Computed values

Formula, Case, Theory, Remark, "Gibbs energy of the first intermediate relative to the separated reactants (adduct, 25 °C) [kJ/mol]", "Gibbs energy of the second transition state relative to the separated reactants (Si-O forms, 25 °C) [kJ/mol]", "Gibbs energy of the second intermediate relative to the separated reactants (adduct, 25 °C) [kJ/mol]", "Gibbs energy of the third transition state relative to the separated reactants (Si-C breaks and H transfer, 25 °C) [kJ/mol]", Gibbs energy of the product complex relative to the separated reactants (25 °C) [kJ/mol]
"the aqueous cleavage of the Si-C bond of SiF3-C6H5 (a cluster model of a low-k film, as made or after a plasma) by F⁻", "3 further explicit waters, etchant at 1 mol/L, associative path", LC-ωPBE-D3(BJ)/SMD//B3LYP-D4, this method missed its lab check, -13.9, 10.1, 2.7, 105.5, -108.6